cyclo-C(CHCO)CHCHCHCH adsorbed on Rh(100) was studied in rev-vdW-DF2, where its d_min(O–Rh), adsorbate O to surface Rh equals 2.30 Å, its d_min(C–Rh), adsorbate C to surface Rh equals 1.98 Å, its intramolecular O–C bond length of the adsorbed species equals 1.32 Å and its longest C-C bond length in the adsorbate equals 1.48 Å.